compound; case; functional; remark; result
InGaZnO4 (amorphous, low density, 5.24 g/cm³); O atom (bonded to 1 In, 2 Ga and 1 Zn at 1.81 to 2.63 Å), quenched structure 1, no defects; LAK on r²SCAN geometries; "such values missed their lab check; a learned potential made the glass; the sign means little, as η is near 1"; ¹⁷O quadrupolar coupling constant C_Q 2.80 MHz
amorphous form of Ga2O3; "O atom (bonded to 3 Ga; to 4 Ga without the defect; 3.20 Å from the defect) at interstitial H (charge -1; as a hydroxyl; nearest metals Ga at 2.0 Å, Ga at 2.5 Å, Ga at 2.5 Å, Ga at 3.1 Å and Ga at 3.7 Å)"; DFT-r2SCAN; "such values missed their lab check; a learned potential made the glass; metals trap two of the electrons, and in HSE06 such forms are almost never as stable as charge +1"; "¹⁷O quadrupolar coupling constant C_Q 3.65 MHz; EFG tensor asymmetry 0.34"
non-crystalline In–Ga–Zn oxide with [In]:[Ga]:[Zn] = 2:2:1; O atom (bonded to 2 In, 1 Ga and 1 Zn at 1.85 to 2.17 Å), quenched structure 4, no defects; HSE06 on r²SCAN geometries; "such values missed their lab check; a learned potential made the glass"; ¹⁷O quadrupolar coupling constant C_Q 2.09 MHz
amorphous In-Ga-Zn oxide (In:Ga:Zn = 2:1:1); O atom (bonded to 3 In and 1 Ga at 1.89 to 2.61 Å), defect-free, quenched sample 2; DFT-r2SCAN; "such values missed their lab check; a learned potential made the glass; the sign means little, as η is near 1"; "¹⁷O quadrupolar coupling constant C_Q -2.76 MHz; EFG tensor asymmetry 0.95"
amorphous indium zinc oxide with an atomic In:Zn ratio of 1:2; "O atom (bonded to 2 In and 1 Zn; 3.41 Å from the defect) at interstitial H (charge -1; as H on metal; nearest metals Zn at 1.6 Å, In at 2.3 Å, In at 2.5 Å, Zn at 2.8 Å and In at 3.1 Å)"; DFT-r2SCAN; "such values missed their lab check; a learned potential made the glass; the structure isn't a minimum in HSE06; usually not the lowest form at this charge; includes a lasting rearrangement of the glass"; "¹⁷O quadrupolar coupling constant C_Q 4.58 MHz; EFG tensor asymmetry 0.14"
non-crystalline In–Ga–Zn oxide with [In]:[Ga]:[Zn] = 1:1:2; "O atom (neighbours Ga at 1.78 Å (which has 3 O), Zn at 1.96 Å (4 O), Zn at 2.02 Å (4 O); 3.41 Å from the defect) at an O vacancy (charge +2; the missing O was bonded to 1 In, 1 Ga and 2 Zn; nearest metals Zn at 2.4 Å, In at 2.5 Å, Zn at 2.7 Å, Zn at 2.9 Å and Ga at 3.0 Å)"; HSE06 on r²SCAN geometries; "such values missed their lab check; a learned potential made the glass; includes a lasting rearrangement of the glass"; "¹⁷O quadrupolar coupling constant C_Q 4.97 MHz; EFG tensor asymmetry 0.65"
amorphous In-Ga-Zn oxide (In:Ga:Zn = 2:1:3); "O atom (bonded to 1 In and 3 Zn; 2.93 Å from the defect) at interstitial H (charge -1; as H on metal; nearest metals Zn at 1.7 Å, In at 2.0 Å, Zn at 3.0 Å, In at 3.0 Å and Zn at 3.5 Å)"; HSE06 on r²SCAN geometries; "such values missed their lab check; a learned potential made the glass; usually not the lowest form at this charge; the sign means little, as η is near 1"; ¹⁷O quadrupolar coupling constant C_Q -2.80 MHz
amorphous indium zinc oxide with an atomic In:Zn ratio of 1:1; "O atom (bonded to 2 In and 2 Zn; 3.37 Å from the defect) at an O vacancy (charge 0; the missing O was bonded to 1 In and 3 Zn; nearest metals In at 1.7 Å, Zn at 1.7 Å, Zn at 1.7 Å, Zn at 2.6 Å and Zn at 3.3 Å)"; DFT-r2SCAN; "such values missed their lab check; a learned potential made the glass"; "¹⁷O quadrupolar coupling constant C_Q 2.58 MHz; EFG tensor asymmetry 0.70"